[DFT-PBE] (10-10) Ti surface (space group P6/mmm, hexagonal), 6.6 Å thin film: work function φ = 3.58 eV; vs experimental value: Ti (phase not stated): work function 4.53 eV (thermionic)